Simulation summary

perfect crystal of hcp Ru, pulled normal to (11-22) at 0 K with the lateral lattice held and no shear, in its smallest cell, which allows no slip, tension positive / RPBE / tensile stress at 18% strain: 42.4 GPa / tensile stress at 19.5% strain: 42.5 GPa / tensile stress at 20.25% strain: 42.4 GPa / tensile stress at 21% strain: 42.2 GPa / tensile stress at 24% strain: 41.1 GPa / tensile stress at 27% strain: 39.6 GPa
gaseous FeCl2(CO)3, name: tricarbonyldichloroiron / G0W0@ωB97X-D3(BJ)//ωB97X-D3(BJ) (remark: not checked against measurements; a ground state's spin is unsure) / binding energy of occupied level 7 counted down from the HOMO, degenerate levels counted once: 10.9 eV / binding energy of occupied level 8 counted down from the HOMO, degenerate levels counted once: 11.1 eV / binding energy of occupied level 9 counted down from the HOMO, degenerate levels counted once: 11.7 eV / binding energy of occupied level 10 counted down from the HOMO, degenerate levels counted once: 11.9 eV / binding energy of occupied level 11 counted down from the HOMO, degenerate levels counted once: 12.1 eV / binding energy of occupied level 12 counted down from the HOMO, degenerate levels counted once: 12.3 eV
hydroxyl-covered monoclinic HfO₂(1̄11) with OH densities of 2.3 nm⁻² (terminal) and 2.3 nm⁻² (bridging), Si atom (bonded to 2 C and Cl, and to O of the surface) of intact adsorbed SiMe2Cl2, coverage 0.76 per nm² / r²SCAN ΔSCF on r²SCAN+rVV10 geometries (remark: its lab check passed, but had no case like this; partly dissociated, with a bond stretched by over 18%; at best metastable, as a reacted form is lower) / binding energy Eb of the silicon 2p3/2 level with respect to the vacuum level of the surface without adsorbates (calibrated to one measured line): 107.19 eV
fcc Cu Σ7 (111) twist boundary with B, interstitial, 2.58 solute atoms per nm² / r²SCAN + Landauer transport (remark: this method missed its lab check on pure metals' clean boundaries; the solute changed the boundary's structure; may not be converged) / increase in resistance-area product over the clean boundary: 0.136 fΩ m² / AR: 0.240 fΩ m² / average electron reflection coefficient: 21.1 % / Landauer conductance per unit area: 0.8803 ×10¹⁵ S/m²